1. orthorhombic ruthenium germanide (RuGe2) (Cmce): PET-OMat-S (machine-learned potential) lowest optical phonon at the zone centre (negative if imaginary) 57.21 cm⁻¹
2. rhombohedral lead bismuth zirconium oxide (PbBi2ZrO6) (R3): MACE-MPA-0+D3(BJ) (machine-learned potential) lowest optical phonon at the zone centre (negative if imaginary) 70.75 cm⁻¹